Computed values

A slab model of the (001) surface of ScHfAg (~12 Å slab cut parallel to {001} of the tetragonal parent structure, with Li occupying the outermost Sc sites) was studied in SOGGA, where its density of electronic states g(E) within roughly 0.2 eV on either side of the Fermi level equals 0.983 states/eV per atom.
Zr-site Hf (Hf_Zr) in Zr2Ti3Ir [#166] (site fraction 1/8) was studied in r²SCAN, where its ΔE_sub equals 0.07 eV.
Ta-site Hf (Hf_Ta) (10-fold site) in Ta2Ni3 [#129] (site fraction 1/16) was studied in r2SCAN+SOC (remark: doubtful: it includes the strain energy of another functional's geometry), where its ΔE_sub equals -0.38 eV.
NdRu2P2(1 0 0) [#139] (film thickness 4.0 Å) was studied in PBEsol+DMFT (remark: not the ground state; 4f levels left out), where its calculated bandgap equals 0.00 eV.
Within HSE06, the (110) surface of ScHfIrCu [F-43m] (9.1 Å film) is found to have an electron work function of 3.85 eV.
Nb2SbO7F [Cmmm] was studied in PBEsol, where its E_f equals -2.41 eV/atom.
An isolated sheet of Li2ReBr6 [#162] (2L) was studied in r2SCAN+rVV10 (remark: not the ground state), where its mean NN distance equals 2.561 Å, its thickness between the outermost atoms equals 9.179 Å and its mean layer spacing equals 6.240 Å.
Within LDA, FeAl2 [Fd-3m] is found to have a density of electronic states g(E) within roughly 0.4 eV on either side of the Fermi level of 0.647 states/eV per atom.
Within HSE06, Ag2CdI4(1 0 1) [#121] (film thickness 11.3 Å) is found to have a calculated bandgap of 3.31 eV.
Nb2WS6 [#12] was studied in r²SCAN, where its calculated bandgap equals 0.00 eV.
A neutral native F interstitial (F_i) in AlSeO4F [#2] (pure-element reservoirs, 28-atom supercell) was studied in PBEsol, where its formation energy E_f equals 1.03 eV.
Within PBEsol, ZrNb3CN3 [#156] is found to have an E_f of -1.27 eV/atom.